Simulation summary

[PBEsol on rescaled r2SCAN geometries] Ru2Al3 (I4/mmm, #139), freestanding 2.14-nm-thick (001)-oriented thin film, 15 atomic layers, Al termination top and bottom, bulk-truncated d12(Al–Ru) = 1.26 Å (remark: not checked against measurements): excess energy with respect to bulk at 0 K = 0.112 eV/atom, excess energy per unit nominal surface area at 0 K = 1.43 J/m2
[r²SCAN] Pt2Si (I4/mmm, #139), freestanding 0.45-nm-diameter nanowire oriented along the [001] direction, 6 atoms per unit cell, composition Pt4Si2 (remark: not checked against measurements; partly reconstructed from the ideal cut): excess energy with respect to bulk at 0 K = 1.464 eV/atom, excess energy per unit nominal surface area at 0 K = 1.69 J/m2
[RPBE on rescaled r2SCAN geometries] NbAs (I4_1md, #109), freestanding 4.12-nm-thick (001)-oriented thin film, Nb-terminated upper face, dissimilar lower face, 28 atomic layers (remark: not checked against measurements): excess energy with respect to bulk at 0 K = 0.093 eV/atom, excess energy per unit nominal surface area at 0 K = 1.71 J/m2
[PBEsol on rescaled r2SCAN geometries] TiAl (P4/mmm, #123), freestanding 1.71-nm-diameter nanowire oriented along the [110] direction, indexed to the four-atom unit cell, 40 atoms per translational repeat, i.e. Al20Ti20 (remark: not checked against measurements): excess energy with respect to bulk at 0 K = 0.500 eV/atom, excess energy per unit nominal surface area at 0 K = 2.15 J/m2
[r²SCAN] AuAl2 (Fm-3m, #225), freestanding 0.77-nm-diameter nanowire oriented along the [110] direction, 11 atoms per unit cell, composition Al7Au4 (remark: not checked against measurements): energy per atom relative to the bulk crystal at 0 K (excess atoms referenced to Au metal) = 0.745 eV/atom, surface energy per nominal area at 0 K (excess atoms referenced to Au metal) = 1.28 J/m2
[RPBE on rescaled r2SCAN geometries] Pd2Al3 (P-3m1, #164), freestanding 1.25-nm-diameter nanowire oriented along the [0001] direction, 40 atoms per unit cell, composition Al24Pd16 (remark: not checked against measurements): excess energy with respect to bulk at 0 K = 0.415 eV/atom, excess energy per unit nominal surface area at 0 K = 1.27 J/m2
[r²SCAN] OsSi (Pm-3m, #221), freestanding 0.73-nm-thick (100)-oriented thin film, 5 atomic layers, symmetric Si termination (remark: not checked against measurements; magnetic here, unlike the bulk, perhaps spuriously): energy ΔE above the bulk crystal at T = 0 K with diamond-phase Si as the reservoir for atoms in excess of stoichiometry = 0.494 eV/atom, excess energy per unit nominal surface area at 0 K with diamond-structure silicon as the reference for surplus atoms = 2.29 J/m2
[PBEsol on rescaled r2SCAN geometries] Al3Sc (Pm-3m, #221), freestanding 2.15-nm-diameter nanowire oriented along the [111] direction, 151 atoms per unit cell, composition Al113Sc38 (remark: not checked against measurements): energy per atom relative to the bulk crystal at 0 K (excess atoms referenced to Sc metal) = 0.332 eV/atom, surface energy per nominal area at 0 K (excess atoms referenced to Sc metal) = 1.69 J/m2
[PBEsol on rescaled r2SCAN geometries] TaC (Fm-3m), free-standing 2.97 nm thick (111) film, 23 atomic layers, both faces Ta-terminated (remark: not checked against measurements): energy per atom relative to the bulk crystal at 0 K (excess atoms referenced to Ta metal) = 0.097 eV/atom, surface energy per nominal area at 0 K (excess atoms referenced to Ta metal) = 2.10 J/m2
[PBEsol on rescaled r2SCAN geometries] NbSi2 (P6_222, #180), freestanding 1.08-nm-diameter nanowire oriented along the [2-1-10] direction, 30 atoms per unit cell, composition Nb10Si20 (remark: not checked against measurements; partly reconstructed from the ideal cut): excess energy with respect to bulk at 0 K = 0.839 eV/atom, excess energy per unit nominal surface area at 0 K = 2.50 J/m2
[RPBE on rescaled r2SCAN geometries] ScAl (Pm-3m, #221), freestanding 1.07-nm-thick (111)-oriented thin film, 11 atomic layers, symmetric Al termination (remark: not checked against measurements): energy per atom relative to the bulk crystal at 0 K (excess atoms referenced to Al metal) = 0.306 eV/atom, surface energy per nominal area at 0 K (excess atoms referenced to Al metal) = 1.34 J/m2
[r²SCAN] ZrSi2 (Cmcm, #63), freestanding 3.22-nm-thick (010)-oriented thin film, 21 atomic layers, Si termination top and bottom, bulk-truncated d12(Si–Zr) = 2.14 Å (remark: not checked against measurements): energy ΔE above the bulk crystal at T = 0 K with diamond-phase Si as the reservoir for atoms in excess of stoichiometry = 0.137 eV/atom, excess energy per unit nominal surface area at 0 K with diamond-structure silicon as the reference for surplus atoms = 2.11 J/m2
[PBEsol on rescaled r2SCAN geometries] Re (P6_3/mmc, #194), freestanding 1.05-nm-thick (10-11)-oriented thin film, 10 atomic layers thick, outermost Re layer on each side 0.35 Å from the subsurface layer before relaxation (remark: not checked against measurements): excess energy with respect to bulk at 0 K = 0.639 eV/atom, excess energy per unit nominal surface area at 0 K = 3.69 J/m2